Simulation summary

Calculations on NaMn3AlO8 [#166] with DFT-HSE06 yield a position of the strongest Raman peak above 50 cm⁻¹ (HSE06) of 639 cm-1, a Raman scattering efficiency of the strongest peak above 50 cm⁻¹ (HSE06) of 857.7 10⁻⁹ per cm and steradian, a HSE06 differential Raman cross section per unit volume summed over all non-LO lines above 50 cm⁻¹ of 1718.6 10⁻⁹ per cm and steradian, a fraction of the total integrated Raman intensity in the strongest peak (HSE06) of 50 % and a highest Γ-point phonon frequency without LO–TO splitting (HSE06) of 675 cm-1.